Calculated properties

r2SCAN+rVV10 predicts that Rb2Pt3Se4 in Fmmm has an inverse effective permittivity 1/ε(∞) − 1/ε(0) for cooling by polar phonon emission of 0.0456.